First-principles data

Cr₃WSb₈ (space group P422, #89), (110) in-plane biaxial strain of -1.2% by DFT (PBEsol) -> DOS near EF (about ±0.4 eV) 0.655 states/eV per atom, DOS spin polarization near EF 20.20 %, maximum spin magnetic moment on a single atom 2.765 μ_B, energy relative to the unstrained structure 3.779 meV atom⁻¹, mean in-plane stress σ∥ (positive = tensile) -2.509 GPa
Hf₃ZrSe₅Te₃ (space group P3m1, #156) by MS2 -> DOS near EF (about ±0.4 eV) 0.223 states/eV per atom
TiCr₅Se₆ (space group P3̄1m, #162) by DFT (PBEsol) (remark: doubtful) -> DOS near EF (about ±0.4 eV) 0.705 states/eV per atom, DOS spin polarization near EF 16.23 %, G_VRH 38.80 GPa, polycrystalline Young's modulus (Hill) 97.84 GPa, highest Gamma-point phonon wavenumber of the calculated cell 253.8 cm^-1, maximum spin magnetic moment on a single atom 3.249 μ_B
Sr₄NiPtZn₂N₂ (space group I4/mmm, #139) by WC -> DOS near EF (about ±0.4 eV) 0.620 states/eV per atom, highest Gamma-point phonon wavenumber of the calculated cell 864.5 cm^-1, excess enthalpy over a mechanical mixture of P4/mmm Sr₂NiZnN and P4/mmm Sr₂PtZnN -8.389 meV atom⁻¹
Cd₄S₂TeSe (space group I4̄m2, #119) by optB88-vdW -> DOS near EF (about ±0.4 eV) 0.350 states/eV per atom, highest Gamma-point phonon wavenumber of the calculated cell 236.0 cm^-1
VIrRh2 (space group P4/mmm) by DFT (PBEsol) -> DOS near EF (about ±0.4 eV) 0.696 states/eV per atom, highest Gamma-point phonon wavenumber of the calculated cell 280.8 cm^-1, excess enthalpy over a mechanical mixture of Pm3̄m VIr₃ and Pm3̄m VRh₃ -5.704 meV atom⁻¹
Mg₅CdZn₄Sn₂ (space group I4/mmm, #139) by DFT (PBEsol) -> DOS near EF (about ±0.4 eV) 0.366 states/eV per atom, highest Gamma-point phonon wavenumber of the calculated cell 250.8 cm^-1
HfZr₂Ti₆CN₂ (space group Cm, #8) by r2SCAN+D3(BJ)-ATM+SOC -> DOS near EF (about ±0.4 eV) 0.628 states/eV per atom, excess enthalpy over a mechanical mixture of C2/m Zr₃Ti₆CN₂ and C2/m Hf₃Ti₆CN₂ -0.845 meV atom⁻¹